Simulation summary

Crystal	Symmetry	Functional	Remark	Mixing energy relative to CoNiAs and PdNiAs in the P-62m structure [meV per atom]
Co2PdNi3As3	#38	HSE12s	doubtful: the cells may be in different spin or electronic states, so their differences needn't come from the stated change	-4.289